Computed values

Task: estimate the Boltzmann transport at a constant relaxation time (r²SCAN's bands fitted to HSE06's, with spin-orbit coupling) result for CaMg5Sb4 in P-3m1 (temperature: 900, bands: hse06).
Answer: Seebeck coefficient S at 900 K and zero doping -127 μV K⁻¹